We ran LAK ΔSCF on r2SCAN geometries on an O atom (bonded to 1 Ti at 1.87 Å and 2 Zr at 2.12 to 2.22 Å; 2.8 Å from the defect's centre; 1.9 Å into the amorphous ZrO2 from the electrode's outer plane) at F on O's site (1.9 Å into the amorphous ZrO2 from the electrode's outer plane) in a stack of amorphous ZrO2 capacitor with TiN(001) electrodes and 5.2 excess O atoms per nm² (remark: atoms' shifts narrowly missed their lab check; one small model of the interface) and found that its O 1s binding energy shift with respect to the same atom without the defect is 0.15 eV.

We ran DD-r2SCAN on an Al vacancy (V_Al) in aluminum arsenide (M_tot = 2 μ_B at q = +1, M_tot = 3 μ_B at q = 0, metastable state at q = +1) (remark: the same atoms are lower as another defect; may be a broken-symmetry spin state; the spin is unsure; such values missed their lab check) and found that its emission linewidth at 0 K for electron capture by the +1 charge state is 0.14 eV.